Computed values

PBEsol ΔSCF on r2SCAN+rVV10 geometries gives an N atom (in C6H18HfMgN3O; bonded to 2 C, Hf and Mg) of the adsorbed product of the step Mg-O-H* + Hf(NMe2)4 → Mg-O-Hf(NMe2)3* + HNMe2 (earlier: MgCp2 binds at O-H and loses Cp as CpH, then H2O replaces the grafted group's Cp with OH, releasing CpH) on (101)-oriented α-cristobalite SiO₂ with a single-silanol surface concentration of 4.9 × 10¹⁴ cm⁻² (areal coverage of 0.61 per square nanometer) (remark: its lab check passed, but had no case like this; the product may have lower forms) a N 1s core-level binding energy (CLBE, from the surface's pre-adsorption vacuum level, aligned to one measured peak) of 404.07 eV.
harmonic transition-state theory on RPBE//rev-vdW-DF2 predicts that the elementary step Al(C₂H₅)₂* + TiF₄* → Al(C₂H₅)₂F* + TiF₃* on the Al-terminated (110) surface of γ-TiAl (remark: may include the slab's own magnetism; a reactant or product has no intact minimum) has a log10(k_rev/s⁻¹) at 300 °C, per site at unit coverages of 11.3.
B3LYP-D4/C-PCM predicts that the aqueous cleavage of the Si-N bond of SiCl(OH)2-NHSiH3 (a cluster model of nitride with leftover Cl) by HF with H3O⁺ (associative reaction path, 1 M etchant as a preformed complex, 3 added explicit waters) (remark: this method missed its lab check; ωB97M-V's Si-N barriers are far below those from measured etch rates) has a Gibbs free energy rise ΔG (25 °C, between the two barrier-defining points of ωB97M-V) of 48.1 kJ mol⁻¹.
ωB97X-D3(BJ) predicts that gaseous NbF3⁻ (doublet, anion of: niobium trifluoride) (remark: a ground state's spin is unsure) has a mode 1 harmonic frequency (6 modes sorted low to high) of 34 cm^-1, a mode 2 harmonic frequency (6 modes sorted low to high) of 140 cm^-1, a mode 3 harmonic frequency (6 modes sorted low to high) of 158 cm^-1, a mode 4 harmonic frequency (6 modes sorted low to high) of 531 cm^-1, a mode 5 harmonic frequency (6 modes sorted low to high) of 573 cm^-1 and a mode 6 harmonic frequency (6 modes sorted low to high) of 628 cm^-1.
DD-r2SCAN gives As on N's site in β-Si3N4 [P63/m] (on the N site with 3 Si neighbours at a mean 1.74 Å, net spin 1 μB at charge -3 and 0 μB at charge -4) (remark: it has rearranged away from the named sites; one charge is never the lowest (negative U); an unsure charge correction) a total mass-weighted distortion ΔQ (-3/-4) of 3.92 amu^½ Å and a max. atomic displacement, -3/-4 of 0.36 Å.
B3LYP-D4/C-PCM with no outer waters gives aqueous [WO2(C2H3O2)2(OH)2]²⁻ (distorted octahedral, singlet, ligand bound by 2 carboxyl O; ligand, in any protonation state: acetate) a maximum harmonic frequency ω_max of 3792 cm^-1.
r2SCAN ΔSCF on HSE06 geometries predicts that a Zn atom (bonded to 3 O at 1.98 to 2.13 Å and 1 Ga at 2.48 Å; 3.0 Å from the defect's centre; 1.3 Å into the amorphous In3GaZn2O8 from the interface) at an O vacancy with added H (charge +1; 0.4 Å into the amorphous HfO2 from the interface) in a stack of HfO₂ on In₃GaZn₂O₈ (both amorphous) (remark: atoms' shifts narrowly missed their lab check; one small model of the interface; atoms move off their sites; the passivant doesn't stay bonded at the defect) has a Zn 2p core-level shift with respect to the mean binding energy in the interior of a-In₃GaZn₂O₈ without the defect of 0.18 eV.
r2SCAN on r2SCAN+rVV10 geometries gives an S atom (in FS; bonded to F, and to 2 Ru of the surface) of reacted SF4 (split into FS (on Ru), F (on Al) and 2 × F (on Al and Ru)) on pristine RuAl (110) facet (areal coverage of 1.00 per square nanometer) (remark: other products may be lower) a S Bader charge (ground state) of 0.14 e, a final-state Bader charge of S, including the core-hole charge of -0.04 e and a screening electrons gained by the adsorbate with the core hole (Bader count, which overstates charge transfer) of 1.05.
r2SCAN predicts that interstitial O in amorphous In-Ga oxide (In:Ga = 1:1) (at a site where it rests at charge 0 as a peroxide ion, with O bonded to Ga at 1.91 Å, In at 2.34 Å, and O bonded to In at 2.13 Å, In at 2.28 Å) (remark: a learned potential made the glass; not checked against measurements, and a related check on crystals missed; a single hole may be bound too weakly; one site in one model; includes a lasting rearrangement of the glass) has a (-1/0) thermodynamic transition level below the conduction band edge of 1.01 eV, a (-2/-1) thermodynamic transition level below the conduction band edge of 1.07 eV, a (-1/0) thermodynamic transition level above the valence band edge of 0.74 eV and a (-2/-1) thermodynamic transition level above the valence band edge of 0.68 eV.
rev-vdW-DF2 gives CH₃N(CH₂)CH₂CH₂N(CH₃)CH₃ ligand loss, Ni(CH₃N(CH₂)CH₂CH₂N(CH₃)CH₃)Cl₂* → NiCl₂* + CH₃N(CH₂)CH₂CH₂N(CH₃)CH₃*, on the Ni/Si-terminated (111) face of NiSi (remark: this method missed its lab check; the barrier may be far too high, as the path may not begin at the reactant's lowest pose; no saddle, as the path falls straight to the products) an activation energy along the proposed path, from the adsorbed reactant of 0.28 eV.
ωB97M-V without VV10//ωB97X-D3(BJ) predicts that gaseous Co(CO)(NO)(OH2) (name: aqua(carbonyl)(nitrosyl)cobalt) (remark: spin-contaminated) has a permanent dipole moment of 6.63 D.
PBEsol predicts that non-polar orthorhombic (Pbcn) Hf0.5Zr0.5O2 with Ce on 3.12% of the cation sites (stress-free, one quasi-random Zr16Hf15CeO64 cell) has a smallest pseudocubic lattice constant of 4.968 Å, an intermediate pseudo-cubic cell parameter of 5.204 Å and a longest cell edge in the pseudocubic setting of 5.687 Å.
r2SCAN+rVV10 predicts that GaN in the NaCl (B1) structure containing 12.5% calcium and 12.5% hafnium on the metal sites (fully relaxed, single Ga₃₆Ca₆Hf₆N₄₈ SQS) has an average volume per cation of 21.93 Å3.
rev-vdW-DF2//r2SCAN+rVV10 gives the reaction MoCl5 → MoCl4* + Cl* at a full inhibitor layer of acetic acid (bound by AcOH → C2H3O2* + H*; 3.2 per nm²), less one molecule per cell, on clean (001) surface of C54-TiSi₂ (lateral cell area: 1.57 nm²) (remark: not checked against measurements; the slab has a lower form) a ΔE_TS (vs. separated reactants) of -4.05 eV, an inhibitor-induced shift in transition-state energy (inhibited minus uninhibited surface, each at its best site) of 2.75 eV and a reaction energy from the separated reactants to the adsorbed products of -4.62 eV.
LDA gives monoclinic P21/c HfO₂ with uncompensated V_O on 6.25% of the O sites (fully relaxed Hf₃₂O₆₀ supercell) (remark: not checked against measurements) a smallest pseudocubic lattice constant of 5.033 Å, an intermediate pseudo-cubic cell parameter of 5.148 Å and a longest cell edge in the pseudocubic setting of 5.168 Å.
r2SCAN+rVV10//rev-vdW-DF2 predicts that Al–amidinate cleavage on Al/Co-terminated CoAl(110) (Al(N(CH₃)₂)2(Me-amd)* → Al(N(CH₃)₂)2* + Me-amd*) (Me-amd: N,N'-dimethylacetamidinate) (remark: the same calculation in rev-vdW-DF2 missed its lab check; the program warned about an electronic state; the slab's lower magnetic state isn't used) has an E_a from the adsorbed reactant of 0.19 eV and an E_TS − E(gas-phase reactant) of -2.28 eV.
rev-vdW-DF2 predicts that the reaction RuH2(PF3)* → RuH2* + PF3* on Ru(0001) (remark: an earlier saddle may be higher) has a TS Ru···F distance (bond cleavage) of 2.97 Å, a magnitude of the TS imaginary frequency with the slab atoms held fixed of 20 cm^-1, a net Bader charge of the adsorbate at the transition state of -0.22 e and a zero-point energy correction to the forward activation energy of 0.03 eV.
optB86b-vdW on r2SCAN geometries gives Au diffusing by the vacancy mechanism in HfN [Fm-3m] (N-site species + V_N pair, chemical-potential range cut off by elemental precipitation or spontaneous vacancies, stability against other compounds not imposed) (remark: the same calculation in r2SCAN missed its lab check; diffusion in real samples may be far faster) an activation energy of diffusion with equilibrium vacancies, Hf-rich of 3.26 eV and an activation energy of diffusion with equilibrium vacancies, N-rich of 4.92 eV.
ωB97M-V/SMD//B3LYP-D4 gives the HF + Si(OH)(OSiH₃)(NHSiH₃)₂ reaction yielding SiH₃(OH) + SiF(OH)(NHSiH₃)₂ in water (undissociated solutes at 1 mol L⁻¹ in pure water, no explicit solvent molecules) (remark: checked against only a few measurements; the continuum hydrates HF too weakly) a ΔG at 25 °C of -30.4 kJ mol⁻¹ and a ΔE_rxn (electronic) of -23.3 kJ mol⁻¹.
PBE0-D3(BJ)//ωB97X-D3(BJ) predicts that Mg(NH₂)₂ → Mg(NH₂) + NH₂ (gas phase) (remark: not checked against measurements) has a BDE at 0 K of 3.38 eV.
HSE06 on r2SCAN geometries predicts that a Ga atom (bonded to 4 O; 3.18 Å from the defect) at an O vacancy holding one H (charge -1; as H on metal; the missing O was bonded to 2 In, 1 Ga and 1 Zn; nearest metals Zn at 1.9 Å, Ga at 2.0 Å, In at 2.6 Å, In at 2.8 Å and Ga at 3.2 Å) in InGaZnO₄ in a low-density amorphous state at 5.53 g/cm³ (remark: such values missed their lab check; a learned potential made the glass; metals trap two of the electrons, and in HSE06 such forms are almost never as stable as charge +1) has a ⁷¹Ga C_Q of -27.7 MHz.
r2SCAN+rVV10 predicts that the reaction [C4H9S]* + HfCp(NMe2)3 → NMe2* + [C4H9S]Hf(C5H5)(NMe2)2 (HfCp(NMe2)3 = (cyclopentadienyl)tris(dimethylamido)hafnium) at a full inhibitor layer of butanethiol (bound by BuSH → C4H9S* + ½ H2; 6.1 per nm²), less one molecule per cell, on bare copper(111) (lateral cell area: 1.48 nm²) (remark: not checked against measurements; a surface atom is drawn up, over an unknown barrier; an inhibitor lifts off the surface, over an unknown barrier; from a constrained structure, not a true saddle) has a ΔE_TS (vs. separated reactants) of 2.82 eV and a ΔE‡ (from the adsorbed state) of 3.59 eV.
r2SCAN-D4/SMD//B3LYP-D4 predicts that the cleavage of the Ge–Ge bond in GeH₂(GeH₃)-GeH₃ (Ge cluster model) by HF in aqueous solution (direct mechanism with no adduct intermediate, 3 additional explicit waters, etchant concentration 1 mol/L) (remark: this method missed its lab check) has a Gibbs free energy of association of the separated reactants into the reactant complex at 25 °C of 24.1 kJ mol⁻¹, an activation free energy with respect to the isolated reactants at 25 °C (Ge–Ge scission with Ge–F formation and 4 H transfers) of 153.8 kJ mol⁻¹ and a relative free energy of the product complex (PC) at 25 °C, with the sum of the isolated reactants set to zero of 44.6 kJ mol⁻¹.
r2SCAN+rVV10//rev-vdW-DF2 predicts that CH₃CHCHC* dissociation to CH₃CCHC* + H* on the IrAl(110) surface exposing both Al and Ir (remark: not checked against measurements) has a reaction energy with each species adsorbed separately of 0.03 eV.